Computed values

largely disordered Tl3Ir on amorphous HfO2 with 4.5 O/nm² between them by r²SCAN with HSE06 band edges (remark: a learned potential made the glass; doubtful) => p-SBH 2.97 eV
crystalline HfTiC2 on an a-ZrO2 substrate by r²SCAN with HSE06 band edges (remark: a learned potential made the glass; doubtful) => p-SBH 3.248 eV